Computed values

Crystal & Symmetry & Method & Modulus of rigidity (G) [GPa] & Young's modulus of elasticity [GPa] & observed \\
\hline
cubic ZnS & - & r2SCAN & 36 & 93 & shear modulus = 32.3 GPa (sphalerite), Young's modulus = 75 GPa (zincblende) \\
NiPt & R-3m & r2SCAN & 105 & 272 & - \\
Cs3HSe2O8 phase III & - & r2SCAN & 10 & 27 & - \\
tetragonal YMnCoSi2 & P4/nmm & r2SCAN & 91 & 217 & - \\
orthorhombic FrNdMgPo3 & Cmcm & r²SCAN+rVV10 & 12.1 & 30 & - \\
Mg2Fe2O5 & P-3m1 & r2SCAN & 50 & 127 & - \\
monoclinic Mg2Fe2SnRu2O12 & C2/m & r2SCAN & 75 & 188 & - \\
CaF2-type NiSi2 & - & r2SCAN & 58 & 156 & - \\